Calculated properties

CoMnO6Sn2 in R3, no. 146, biaxial ε_∥ = -2.4%, (0001) plane; MACE-MPA-0 (machine-learned potential); average volume per atom: 11.9 Å³ per atom